Computed values

Compound & Space group & System & Theory & Remark & Result & expt. \\
\hline
Ba4CoNbO8 & Cmmm & - & DFT (r2SCAN) & - & heat of formation -2.8 eV atom⁻¹ & - \\
Sr8RhZr7O24 & P-1 & - & r2SCAN0 & - & density 5.64 g cm⁻³; energy relative to the most stable decomposition products 5 meV/atom & - \\
NbO8Ti3 & P2/m & - & DFT (r2SCAN) & the magnetic order is undecided & largest atomic magnetic moment 0.11 μB; μ_0M 0.05 T; Fermi-level spin polarization magnitude 64 %; energy change from FM to the most stable non-FM ordering 2 meV per magnetic atom & - \\
Ge-I & - & - & DFT (LDA) & - & density 5.43 g cm⁻³; energy relative to the most stable decomposition products 0 meV/atom; Fermi-level density of states 0.01 per eV per atom & density = 5.327 g/cm³ (diamond, 298 K) \\
Al2CaS2Se2 & Cccm & - & an estimate of Ce³⁺'s light (r2SCAN+U ΔSCF and a learned potential's force constants, scaled to measurement) & - & estimated Ce³⁺ 5d→4f emission energy 2.98 eV & - \\
Sc3ZrO & Cm & - & DFT (r2SCAN) & 46% if the elements aren't told apart & fraction of the Wulff shape covered by the predominant {hkl} family 24 % & - \\
AgIn3Sb2Te2 & P-4m2 & (1 0 0)-oriented surface & DFT (r2SCAN) & - & E_ad (intact H2, r2SCAN) -0.05 eV & - \\
C3Nb2Zr2 & C2/m & (3 1 -1)-oriented surface & RPA, on RPBE's structures & - & CO adsorption energy E_ads calculated within the random-phase approximation (RPA) -1.87 eV & - \\
GeS2Tl & Pnma & - & hybrid DFT (HSE06) & - & calculated E_g 2.3 eV & - \\
chalcopyrite As2MgSn & - & - & derived from HSE06, and from the study of doping limits (r2SCAN+rVV10, against HSE06's band edges) & - & energy difference between the n-type and p-type doping limits 1.14 eV & - \\
CoSc2Sn6 & Cmmm & - & DFT (r2SCAN) & - & bulk elastic modulus 75 GPa & - \\
BiP5 & Cmc21 & - & hybrid DFT (HSE06) & - & calculated E_g 0.6 eV & - \\
Rh2Te3 & R-3c & - & DFT (r2SCAN) & - & V/N 23 Å^3/atom & - \\
C3N6Tm2 & C2/m & (1 0 0)-oriented surface & r2SCAN+rVV10 & - & surface energy γ 0.7 J m-2 & - \\
CuTiZr & I4mm & - & DFT (r2SCAN) & - & shear modulus 53 GPa; elastic modulus 139 GPa & - \\
Ga3PdZr2 & Cm & - & the RPA on formation and cohesion (on r2SCAN's orbitals) & from hcp Zr & ACFDT-RPA formation energy -0.71 eV atom⁻¹ & - \\
Al2NiSr & Cmcm & (1 1 1)-oriented surface & the study of adsorption in the RPA (on RPBE's orbitals and structures) & - & RPA energy of CO bound to a single surface atom minus that at its lowest-energy other site 0.02 eV & - \\
CaMgPb & Pnma & (1 0 1)-oriented surface & r2SCAN+rVV10 & - & work function 3.1 eV & - \\
Ca2Li3 & R-3m & - & DFT (r2SCAN) & - & net magnetization 0.0 μB per atom & - \\
As3MgRh6Si & P-6m2 & (10-11)-oriented surface & DFT (r2SCAN) & - & surface energy γ 1.5 J m-2 & - \\
Fe7O16Si4 & P1 & - & r2SCAN+U & - & V/N 11 Å^3/atom & - \\
C3HfTa2 & P-3m1 & - & DFT (PBEsol) & - & V/N 11 Å^3/atom & - \\
Th6Mn23-type Fe23Y6 & Fm-3m & - & DFT (r2SCAN) & - & largest atomic magnetic moment 2.87 μB; μ_0M 1.43 T; Fermi-level spin polarization magnitude 9 %; energy change from FM to the most stable non-FM ordering 49 meV per magnetic atom & saturation moment per atom = 1.57 μB (Th6Mn23 type, powder, 4.2 K, Faraday magnetometry) \\
As2In2SeZn & Imm2 & (0 1 1)-oriented surface & DFT (r2SCAN) & - & surface energy γ 0.7 J m-2 & - \\
AgCoZr4 & P4/mmm & - & DFT (r2SCAN) & the magnetic order is undecided & net magnetization 0.0 μB per atom & - \\
C2Hf3Zn & P6_3/mmc & - & r2SCAN+rVV10 & - & V/N 15 Å^3/atom & - \\
Hg3S2Se & C2 & - & the study of doping limits (r2SCAN+rVV10, against HSE06's band edges) & - & p-type doping limit above the VBM -0.07 eV; n-type pinning energy below the CBM 0.073 eV & - \\
C2Hf4Si & Cmcm & - & DFT (r2SCAN) & - & density 11.79 g cm⁻³; energy relative to the most stable decomposition products 67 meV/atom; cohesive energy per atom 7.42 eV atom⁻¹; Fermi-level density of states 0.33 per eV per atom & - \\
C5HfZr5 & C2/m & - & DFT (r2SCAN) & - & γ (most stable face and termination, C-rich limit) 1.62 J m-2 & - \\
Cd3Se4TeZn2 & Imm2 & - & HSE06 with spin-orbit coupling & - & calculated E_g 1.2 eV & - \\
HfO8Zr3 & I-42m & - & hybrid DFT (HSE06) & - & net magnetization 0.0 μB per atom & - \\
Al4O7Sn & Pmn2_1 & (2 1 0)-oriented surface & DFT (r2SCAN) & - & surface energy γ 1.1 J m-2 & - \\